{"formula": "diamond cubic Si", "sg": "Fd-3m", "case": "Al on Si's site next to Zn on Si's site, charge 0, spin 1/2, about Cs symmetry, nucleus: Si with 4 Si at 2.35 to 2.36 Å, 2.35 Å from the atom with the most spin, mean of 2 alike", "xc": "r²SCAN on HSE06 geometries", "remark": "the cell is far too small for this state", "∫(ρ↑ − ρ↓) dV over the atom's Voronoi cell [electrons]": 0.022}
{"formula": "zinc-blende carborundum", "case": "Cl_C center, 3C polytype, charge +2, spin 1/2, about Td symmetry, nucleus: Si with 3 C at 1.82 Å and 1 Cl at 2.31 Å, with the most spin, mean of 4 alike", "xc": "DD-PBE0 on HSE06 geometries", "remark": "the cell is far too small for this state", "∫(ρ↑ − ρ↓) dV over the atom's Voronoi cell [electrons]": 0.051}
{"formula": "monoclinic HfO2", "sg": "P21/c", "case": "F on O's site next to F on O's site, charge -1, spin 1/2, on the O site with 3 Hf at a mean 2.08 Å and the O site with 3 Hf at a mean 2.08 Å, about C1 symmetry, nucleus: F with 2 Hf at 2.16 to 2.17 Å, 1 F at 2.28 Å and 2 O at 2.44 to 2.47 Å, part of the defect, 2.96 Å from the atom with the most spin", "xc": "r²SCAN on HSE06 geometries", "∫(ρ↑ − ρ↓) dV over the atom's Voronoi cell [electrons]": 0.007}